DFT results

TM run on ordered Zr0.5Ti0.5GeO4 in I-4, No. 82 (remark: doubtful) finished: hole mass (harmonic mean over directions) = 1.619 m_e
DFT-PBEsol run on ordered SrTe0.25Se0.75 in P4/mmm, No. 123 finished: hole mass (harmonic mean over directions) = 0.361 m_e